Computed values

MACE-MPA-0 (machine-learned potential) run on Ga4Al2N4SbP in Cm, #8 (remark: doubtful: the cell and its end members may not have kept one structure) finished: mixing enthalpy with respect to Cm Ga2AlN2P and Cm Ga2AlN2Sb = 23.95 meV per atom